| Formula | Symmetry | Case | measured | Method | Remark | E_f [eV per atom] |
|---|---|---|---|---|---|---|
| ordered Mg0.5Cd0.5Se | Pmc21 | - | - | PBEsol | - | -0.89 |
| Cs2ThPbS4 | P2/m | - | - | PBEsol | - | -1.43 |
| In3NP2 | C222 | - | - | PBEsol | - | -0.03 |
| NiPSe | P3m1 | - | - | RPA@r2SCAN | - | -0.10 |
| Hg3Pb2Se5 | R3m | - | - | LDA | doubtful: it includes the strain energy of another functional's geometry | -0.18 |
| Cd3BeSeTe3 | Pmm2 | - | - | HSE06 | - | -0.59 |
| Cs2Sn2PSb | P3m1 | - | - | MS2 | - | -0.32 |
| RbLi2As | Fm-3m | - | - | LDA | - | -0.51 |
| SrHfF6 | Fm-3m | started as Fm-3m | - | HSE06 | doubtful: it includes the strain energy of another functional's geometry | -4.05 |
| In2Sb2Te3Se3 | Pm | - | - | rVV10 | - | -0.26 |
| Ca5As7P | Cm | - | - | LAK | doubtful: it includes the strain energy of another functional's geometry | -0.91 |
| calcium peroxide | Pa-3 | - | CaO2 (tetragonal, I4/mmm): formation enthalpy -659 kJ/mol | LDA | - | -2.28 |
| MgScAlO4 | Imma | - | - | PBEsol | - | -3.19 |
| Au3TaSeTe3 | R3m | - | - | optB88-vdW | - | -0.14 |
| Ta3TiW2C3 | P3m1 | - | - | r2SCAN+rVV10 | - | -0.50 |
| GaAl2SbAs2 | Imm2 | - | - | LDA | - | -0.32 |